DFT results

Task: estimate the r2SCAN meta-GGA result for Mn on C's site in 3C-SiC [F-43m] (charge +1, 2 unpaired electrons, Mn relaxed off the site, like an interstitial beside a vacancy).
Answer: displacement of Mn from the lattice site 1.05 Å